formula; symmetry; case; method; remark; result
pyridine adsorbed on amorphous SiO2 with 4.1 Si-CH3 per nm²; -; molecularly adsorbed at 0.69 per nm²; r2SCAN+rVV10; one small patch, and a learned potential made the glass; shortest nonbonded distance from C of the adsorbed species to H of the substrate surface 2.57 angstrom
InGaZnO4 in the amorphous state; -; "O atom (bonded to 1 Ga and 2 Zn; 3.01 Å from the defect) at interstitial H (charge -1; as H on metal; nearest metals Ga at 1.7 Å, Zn at 1.7 Å, Ga at 3.0 Å, In at 3.3 Å and Ga at 3.4 Å)"; LAK on r2SCAN geometries; "such values missed their lab check; a learned potential made the glass; the structure isn't a minimum in HSE06; usually not the lowest form at this charge"; nuclear quadrupole coupling constant C_Q of ¹⁷O 4.68 MHz
a-HfO2 with a surface OH coverage of 6.7 per nm²; -; reaction O-H* + Ru(EtCp)(dmpd) → O-Ru(dmpd)* + EtCpH (Ru(EtCp)(dmpd) = (2,4-dimethylpentadienyl)(ethylcyclopentadienyl)ruthenium), 1.19 nm² periodic slab model; optB88-vdW//r2SCAN+rVV10; "r2SCAN+rVV10 missed its lab check on barriers; crowded by its periodic images; one patch of a glass that a learned potential made"; "ETS − EIS, with the adsorbed state as initial state (IS) 1.94 eV; transition-state level, with the zero of energy at the separated reactants 0.45 eV"
Rh; Fm-3m, cubic; free-standing (110) nanofilm (thickness 0.94 nm), thickness of 7 atomic planes; r²SCAN; "this method missed its lab check on elements' work functions; magnetic here, unlike the bulk, perhaps spuriously"; work function Φ 4.67 eV